DFT results

With r2SCAN+rVV10, we obtain for one Ir atom on free-standing pristine graphene (where it lands) a Bader charge of Ir of 0.09 e, a Hirshfeld moment of Ir of 1.02 μB, a net spin moment of 1 μB and a shortest Ir-C distance of 2.06 Å.
With r2SCAN + Boltzmann transport with a constant mean free path, we obtain for MoSi2-type Ti2Zn (r2SCAN structure) (remark: this method missed its lab check) an apparent carrier density from the size of the mean Hall coefficient at 295 K of 7.10 ×10²² cm⁻³ and a Hall mobility at 295 K per nm of mean free path of 0.797 cm²/(V s).
Calculations on bis(cyclopentadienyl)dimethylhafnium adsorbed on a full inhibitor layer of butylphosphonic acid (bound by BuPO3H2 + OH* → PC4H10O3* + H2O; 3.4 per nm²) on amorphous SiO2 with 4.1 OH per nm² (1.45 nm² cell) with transition-state theory on ωB97M-V//r2SCAN+rVV10 (remark: not checked against measurements; one patch of a glass that a learned potential made; the slab has a lower form; with estimated vibrations) yield a Arrhenius activation energy of molecular desorption (250 °C) of 0.76 eV, a log10 of the rate constant of molecular desorption in s⁻¹ (150 °C) of 8.7, a log10 of the rate constant of molecular desorption in s⁻¹ (250 °C) of 10.5 and a log10 of the rate constant of molecular desorption in s⁻¹ (350 °C) of 11.6.
With PBEsol, we obtain for Ge-doped rocksalt Al0.67Sc0.33N with Ge on 12.5% of cation sites and charge-compensating cation vacancies on 4.17% (stress-free, one quasi-random Al24Sc16Ge6N48 cell) (remark: not checked against measurements) a lattice constant a of 4.229 Å.
With RPBE ΔSCF on r2SCAN+rVV10 geometries, we obtain for a Si atom (bonded to 4 O) of gaseous tris(tert-butoxy)(hydroxy)silane (Si(OH)(OtBu)3) (isolated molecule) a core-level Si 2p3/2 binding energy (from the vacuum level, calibrated to one measured line) of 107.28 eV and a core-level Si 2p3/2 binding-energy shift (relative to Si bonded to 4 H in gaseous SiH4) of 0.18 eV.
Calculations on a Si atom (in ISi; bonded to I, and to O and Ru of the surface) of reacted SiI4 (split into ISi (on O and Ru) and 3 × I (on Ru)) on (2×2)-O/Ru(0001) (0.25 ML, hcp hollow) (coverage 0.99 per nm²) with r2SCAN ΔSCF on r2SCAN+rVV10 geometries (remark: its lab check passed, but had no case like this; other products may be lower) yield a core-level Si 2p3/2 binding energy (from the Fermi level, calibrated to one measured line) of 100.21 eV.
With harmonic transition-state theory on RPBE//rev-vdW-DF2, we obtain for the reaction Mo((CH3)3CN)2(N(CH3)2)N* → Mo((CH3)3CN)2(N(CH3)2)* + N* on Mo/N-terminated β-Mo2N(001) (remark: the program warned about an electronic state) a log10 of the forward rate constant in s⁻¹ (200 °C) of 4.1, a log10 of the forward rate constant in s⁻¹ (300 °C) of 5.6, a log10 of the forward rate constant in s⁻¹ (400 °C) of 6.8 and a log10 of the backward rate constant in s⁻¹ (300 °C, per site at unit coverages) of 3.7.
With harmonic transition-state theory on r2SCAN+rVV10//rev-vdW-DF2, we obtain for the reaction Ru(Me-amd)(CO)* → Ru(CO)* + Me-amd* on Ru/Si-terminated CsCl-type RuSi(110) (Me-amd: N,N'-dimethylacetamidinate) (remark: the same calculation in rev-vdW-DF2 missed its lab check on barriers) a log10 of the forward rate constant in s⁻¹ (200 °C) of 2.8, a log10 of the forward rate constant in s⁻¹ (300 °C) of 4.5, a log10 of the forward rate constant in s⁻¹ (400 °C) of 5.7 and a log10 of the backward rate constant in s⁻¹ (300 °C, per site at unit coverages) of 10.3.
With CCSD(T)//ωB97X-D3(BJ), we obtain for the gas-phase dissociative ionization e⁻ + SnMe3F → SnMe3 + F⁺ + 2 e⁻ (remark: not checked against measurements) a thermochemical threshold energy at 0 K of 22.71 eV.
With ωB97X-D3(BJ), we obtain for gaseous Ru(CO)3(PF3)⁻ (doublet, anion of: tricarbonyl(trifluorophosphine)ruthenium) a shortest Ru-C distance (center to ligand) of 1.880 Å, a longest Ru-C distance (center to ligand) of 1.917 Å, a Ru-P distance of 2.140 Å, a smallest C-Ru-C angle of 97 degrees, a largest C-Ru-C angle of 151 degrees and a smallest C-Ru-P angle of 98 degrees.
Calculations on the reaction MoO2Cl2 → MoO2Cl* + Cl* at a full inhibitor layer of 3-hexyne (bound by hexyne + H* → C6H11*; 2.5 per nm²) on amorphous HfO2 with 6.7 OH/nm² (1.19 nm² cell) with HSE06-D3(BJ)//r2SCAN+rVV10 (remark: not checked against measurements; one patch of a glass that a learned potential made) yield a reaction energy (from the separated reactants to the adsorbed products) of -0.79 eV.
Calculations on WF6 on bare beta-Si3N4(0001) (coverage 0.67 per nm², reacted: split into WF4 (on N and Si) and 2 × F (on Si), 2 W-F bonds opened) with HSE06-D3//r2SCAN+rVV10 (remark: not checked against measurements; the surface is metastable, as it has a lower form) yield a reactive adsorption energy from the gas (negative if exothermic) of -6.90 eV.
With r2SCAN+rVV10 on rev-vdW-DF2 geometries, we obtain for an ordered monolayer of the amine C18H39N (R-NH2 → RNH2*, R = octadecyl) on bare (111)-oriented Cu2O surface (remark: not checked against measurements; a non-stoichiometric surface may be more stable; a small difference, which magnifies errors; at one density or more, not every molecule is bonded to the surface; at one density or more, includes a rearrangement of the surface) a reaction energy per added molecule (on going from 3.23 to 4.84 per nm², negative if favourable) of -2.2 eV.
Calculations on bcc molybdenum with its (211) face coated by a thin layer of melt-quenched Al2O3 (layer of 51 atoms per nm², mean of 2 samples, 146 Å² surface cell) with r2SCAN + Boltzmann transport (remark: this method missed its lab check; a learned potential made the layer) yield a diffuseness 1 - p of electron scattering (share of drift momentum lost, 0 if specular) of 0.728, an added resistivity times thickness per surface of a thick film (averaged over current directions) of 8.35 μΩ cm nm, an added resistivity times thickness per surface of a thick film (current along [1-1-1]) of 7.40 μΩ cm nm and an added resistivity times thickness per surface of a thick film (current along [01-1]) of 9.30 μΩ cm nm.
With r2SCAN + a Boltzmann size-effect model, we obtain for Ru2Al3 (space group I4/mmm) (averaged over orientations, single crystal with fully diffuse surfaces) (remark: not checked against measurements; its bulk resistivity comes from a calculation that missed its lab check) a thin-film resistivity at 295 K (5 nm thick) of 31.1 μΩ cm, a thin-film resistivity at 295 K (10 nm thick) of 21.9 μΩ cm, a thin-film resistivity at 295 K (20 nm thick) of 16.7 μΩ cm and a thin-film resistivity at 295 K (50 nm thick) of 13.4 μΩ cm.
Calculations on the V_B–H_i complex in h-BN (at the measured lattice, charge 0, spin 1, about C2v symmetry, nucleus: B with 3 N at 1.40 to 1.45 Å, 1.4 Å from the atom with the most spin, mean of 2 alike, the higher in isotropic coupling's size of 2 such) with HSE06 (remark: in a test radical the isotropic part was over 25% off the all-electron value) yield an isotropic ¹¹B hyperfine coupling a of -7.18 MHz and an axial ¹¹B hyperfine coupling b (A∥ = a + 2b) of 3.45 MHz.
Calculations on a Co_Si center in zinc-blende Si0.5Ge0.5 (an ordered alloy, in its lowest form at each charge) with HSE06 (remark: not checked against measurements) yield a relaxation volume (charge 0) of -0.1 Å³, a slope of the formation energy with tensile biaxial strain in the (001) plane (charge 0, minimum over orientations) of -41 meV/%, a slope of the formation energy with tensile biaxial strain in the (001) plane (charge 0, maximum over orientations) of 85 meV/%, a slope of the formation energy with tensile strain under uniaxial stress along [110] (charge 0, minimum over orientations) of -20 meV/% and a slope of the formation energy with tensile strain under uniaxial stress along [110] (charge 0, maximum over orientations) of 41 meV/%.
Calculations on S solute at the Σ5(210)[001] STGB in fcc Ir (one solute atom per 0.83 nm²) with PBEsol (remark: only its sign in r2SCAN was checked against measurements; the fracture surfaces are metastable) yield a Rice-Wang change in the work of separation per solute atom (negative if embrittling) (solute left where the cleavage finds it) of -2.71 eV.
With transition-state theory on r2SCAN+rVV10, we obtain for the etch step Cl2(g) → Cl (on the site's neighbour Si) + Cl (on the site's own Si), with the surface's Si-Si parted (the first reaction of Cl2 near the Si-O back bond of (*O)(*Si)(*SiCl)SiCl; O inserted in one of its back bonds) on Si(100)-(2×1), with one Cl on each dimer atom (1.18 nm² cell) (remark: this method missed its lab check on barriers; another bond may react more easily) a log10 of the rate of crossing the barrier in s⁻¹ (from the gas at 1 Torr, per free site, 25 °C) of -4.4, a log10 of the rate of crossing the barrier in s⁻¹ (from the gas at 1 Torr, per free site, 250 °C) of -1.4, a log10 of the rate of crossing the barrier in s⁻¹ (from the gas at 1 Torr, per free site, 600 °C) of 0.3, a log10 of the rate constant of crossing the barrier in s⁻¹ (from the adsorbed state, 25 °C) of 2.3 and a log10 of the rate constant of crossing the barrier in s⁻¹ (from the adsorbed state, 250 °C) of 6.4.
Calculations on AuCu3-type LaSn3 ((111) top surface, current along [10-1], single crystal with fully diffuse surfaces) with r2SCAN + a Boltzmann size-effect model (remark: not checked against measurements; its bulk resistivity comes from a calculation that missed its lab check; the lattice has imaginary phonons at 295 K in one or more functionals) yield a square-wire resistivity at 295 K (5 nm wide) of 44.4 μΩ cm, a square-wire resistivity at 295 K (10 nm wide) of 35.4 μΩ cm and a square-wire resistivity at 295 K (20 nm wide) of 30.9 μΩ cm.
With r2SCAN, we obtain for rock salt Al0.67Sc0.33N with Lu on 2.08% of the cation sites (stress-free, one quasi-random Al31Sc16LuN48 cell) (remark: not checked against measurements) a lattice constant a of 4.237 Å.
Calculations on the electron-induced loss of a singly charged chlorine cation from gas-phase BCl2(OSiH3) leaving neutral BCl(OSiH3) and 2 free electrons with r2SCAN-D4//ωB97X-D3(BJ) (remark: not checked against measurements) yield a thermochemical threshold energy at 0 K of 18.03 eV.
Calculations on Mo_i in amorphous Ru50Ti50 (relaxed from the largest voids, mean over sites) with PBEsol on r2SCAN geometries (remark: not checked against measurements; a learned potential made the glass; the glass settled further at some sites) yield a solution energy (against bulk Mo) of 0.40 eV.
With RPBE//rev-vdW-DF2, we obtain for the reaction CNH2* → CNH* + H* on Si-terminated Mo3Si(110) (remark: not checked against measurements) a reaction energy (each species adsorbed separately) of 0.34 eV.
With PBE0-D3(BJ)//ωB97X-D3(BJ), we obtain for dissociative electron attachment to gas-phase MoO2Cl yielding O⁻ and MoOCl (remark: not checked against measurements) a thermochemical threshold energy at 0 K of 4.65 eV.
With one-shot HSE06 on r2SCAN+rVV10 orbitals and geometries, we obtain for a free-standing (110) film of 5 cation layers cut from α-PbO2-type (Pbcn) SnO2 (indexed on a 4.7 × 5.7 × 5.2 Å cell, bare) (remark: this method missed its lab check; the k-mesh can miss a band edge) an ionisation energy (from the bulk band edge, mean of both faces) of 8.77 eV.
With r2SCAN, we obtain for an O atom (bonded to 2 In and 2 Zn; 2.94 Å from the defect) at an O vacancy holding one H (charge -1; as H on metal; the missing O was bonded to 1 In and 3 Zn; nearest metals Zn at 1.9 Å, Zn at 2.0 Å, Zn at 2.1 Å, In at 2.1 Å and Zn at 3.0 Å) in amorphous In-Zn oxide (In:Zn = 1:3) (remark: such values missed their lab check; a learned potential made the glass; it may ionize in a larger cell; metals trap two of the electrons, and in HSE06 such forms are almost never as stable as charge +1) a quadrupole coupling C_Q of ¹⁷O of -3.51 MHz and a field-gradient asymmetry η of 0.25.
With HSE06, we obtain for Mo3S4 (space group R-3) (r2SCAN structure) a mean Fermi velocity of 2.57 ×10⁵ m/s.
With r2SCAN, we obtain for a H_i center in zinc-blende GaP (charge -1, atom: Ga with 1 H at 1.73 Å and 4 P at 2.35 to 2.68 Å, 1.7 Å from the defect) a Bader charge of Ga (ground state) of 0.88 e and a change in the Bader charge of Ga (from the perfect crystal) of 0.08 e.
With PBEsol ΔSCF on HSE06 geometries, we obtain for a C atom (bonded to 2 H at 1.08 to 1.09 Å and 2 C at 1.60 Å; bonded to the added H; 0.6 Å into the 4H-SiC from the interface at the Si face (0001) of 4H-SiC) at a regular C-C bond with added H (charge -1; 0.5 Å into the 4H-SiC from the interface at the Si face (0001) of 4H-SiC) in a stack of SiO2 on the polar faces of 4H-SiC (model 4) (remark: atoms' shifts narrowly missed their lab check; one small model of the interface; the named bond stays whole, and another breaks) a core-level C 1s binding-energy shift (relative to the mean line inside the 4H-SiC without the defect) of 0.83 eV, an initial-state part of the C 1s shift (relative to the mean line inside the 4H-SiC without the defect) of 0.18 eV and a final-state (screening) part of the C 1s shift (relative to the mean line inside the 4H-SiC without the defect) of 0.65 eV.
Calculations on the gas-phase reaction TeH(NEtMe) → TeH + NEtMe with PBE0-D3(BJ) (remark: not checked against measurements; spin-orbit coupling is treated only roughly) yield a bond dissociation enthalpy at 298 K of 158.3 kJ/mol and a reaction entropy at 298 K and 1 bar of 161 J/(mol K).
Calculations on the reaction O-H* + AlBr3 → O-AlBr2* + HBr (first ligand exchange) on hydroxylated α-Al2O3 substrate, (0001) face, bridging OH site density 15.3 nm⁻² (1.37 nm² cell) with RPBE//r2SCAN+rVV10 (remark: not checked against measurements) yield an adsorption energy before reaction (negative if bound) of -1.25 eV, a reaction energy (from the separated reactants to the separated products) of -0.59 eV, a reaction energy (from the separated reactants to the separated products, at the best site found) of -0.68 eV, a reaction energy (from the separated reactants to the adsorbed products, before desorption) of -0.79 eV and a desorption energy of the gaseous product of 0.20 eV.